Calculated properties

orthorhombic Tl$_2$CsF$_3$ (Pmc2$_1$, No. 26)
functional: r²SCAN+rVV10
hole density of states mass: 2.7 m_e
effective density of valence states at 300 K: 1.1e+20 per cm³
distance to the next valence band: 0.73 eV

monoclinic MnAs$_4$S$_7$ (C2/m, No. 12)
functional: r²SCAN+rVV10
hole density of states mass: 2.7 m_e
effective density of valence states at 300 K: 1.1e+20 per cm³
distance to the next valence band of its spin: 0.06 eV

orthorhombic scandium oxide bromide (Pmmn, No. 59)
functional: r²SCAN+rVV10
hole density of states mass: 5.1 m_e
effective density of valence states at 300 K: 2.9e+20 per cm³
distance to the next valence band: 0.00 eV

orthorhombic LuSBr (Pmmn, No. 59)
functional: r²SCAN+rVV10
hole density of states mass: 1.3 m_e
effective density of valence states at 300 K: 3.6e+19 per cm³
distance to the next valence band: 0.00 eV

orthorhombic DyGdSe$_2$I$_2$ (Pmm2, No. 25)
functional: r²SCAN+rVV10
hole density of states mass: 1.6 m_e
effective density of valence states at 300 K: 5.2e+19 per cm³
distance to the next valence band of its spin: 0.00 eV

CuPdCl6 (C2/m)
functional: r²SCAN+rVV10
hole density of states mass: 4.6 m_e
effective density of valence states at 300 K: 2.5e+20 per cm³
distance to the next valence band of its spin: 0.45 eV

monoclinic ZnSbO$_2$Cl (P2$_1$/m, No. 11)
functional: r²SCAN+rVV10
hole density of states mass: 1.5 m_e
effective density of valence states at 300 K: 4.4e+19 per cm³
distance to the next valence band: 0.64 eV

monoclinic NbNaOBr$_4$ (C2, No. 5)
functional: r²SCAN+rVV10
hole density of states mass: 8.2 m_e
effective density of valence states at 300 K: 5.9e+20 per cm³
distance to the next valence band: 0.04 eV

monoclinic Sn$_3$S$_2$Br$_2$ (C2/m, No. 12)
functional: r²SCAN+rVV10
hole density of states mass: 0.82 m_e
effective density of valence states at 300 K: 1.9e+19 per cm³
distance to the next valence band: 0.59 eV

monoclinic WO$_2$IBr (Cc, No. 9)
functional: r²SCAN+rVV10
hole density of states mass: 3.0 m_e
effective density of valence states at 300 K: 1.3e+20 per cm³
distance to the next valence band: 0.04 eV

orthorhombic TaS$_2$Br (Cmcm, No. 63)
functional: r²SCAN+rVV10
hole density of states mass: 0.69 m_e
effective density of valence states at 300 K: 1.4e+19 per cm³
distance to the next valence band: 0.69 eV

C8H16BaN4O9S2 (P-1)
functional: r²SCAN+rVV10
hole density of states mass: 5.9 m_e
effective density of valence states at 300 K: 3.6e+20 per cm³
distance to the next valence band: 0.02 eV